[rev-vdW-DF2] W2HfVS8 (tungsten hafnium vanadium sulfide) (Pma2, orthorhombic), 2 + 2 superlattice: volume per atom = 19 A^3/atom
[r2SCAN meta-GGA] intermetallic Ta2NiRh (P2/m, monoclinic), 2 + 2 superlattice: volume per atom = 15 A^3/atom
[MACE-MPA-0 (machine-learned potential)] intermetallic Mo2FeCoIr4 (Pmmm, orthorhombic), 2 + 2 superlattice: volume per atom = 14 A^3/atom
[PET-OMat-S (machine-learned potential)] Ti2SeS (P-6m2), 3 + 3 superlattice: volume per atom = 16 A^3/atom
[PET-OMat-S (machine-learned potential)] intermetallic TaNi3AlGa (Pmmm, orthorhombic), 1 + 1 superlattice: volume per atom = 13 A^3/atom
[optB88-vdW] intermetallic AgAuIn4 (P-6m2, hexagonal), 1 + 1 superlattice: volume per atom = 24 A^3/atom
[r2SCAN meta-GGA] CaPb2Se3 (Immm): volume per atom = 29 A^3/atom
[DFT (PBEsol)] Ge4LuMn2Ru2Sc (C222, orthorhombic): volume per atom = 16 A^3/atom